DFT results

InCl3 on am-SiO2 with a surface OH concentration of 4.1×10¹⁴ cm⁻², molecular adsorption, coverage 0.69 nm⁻² by ωB97M-V//r2SCAN+rVV10 (remark: the same calculation in r2SCAN+rVV10 missed its lab check; one small patch, and a learned potential made the glass; counts from the monomer, though the vapour can be largely dimers; the surface is metastable, as it has a lower form) -> adsorption energy (negative if bound) -1.36 eV
HNEtMe adsorbed on amorphous HfO2 with 6.7 OH per nm², molecular adsorption, coverage 0.84 nm⁻² by RPBE-D3//r2SCAN+rVV10 (remark: not checked against measurements; one small patch, and a learned potential made the glass) -> adsorption energy (negative if bound) -1.25 eV
S adatom on Cl-terminated Si(100)-(2×1) (one Cl per dimer atom), coverage of 0.85 × 10¹⁴ cm⁻² by ωB97M-V//r2SCAN+rVV10 (remark: not checked against measurements; a bond of the surface opens) -> adsorption energy (negative if bound) -4.22 eV
atomic bromine on an amorphous Al2O3 surface with 7.2 OH groups per nm², coverage of 0.90 × 10¹⁴ cm⁻² by HSE06-D3//r2SCAN+rVV10 (remark: not checked against measurements; one small patch, and a learned potential made the glass; the surface is metastable, as it has a lower form) -> adsorption energy (negative if bound) -0.87 eV, adsorption energy (against half a free Br2 molecule) 0.29 eV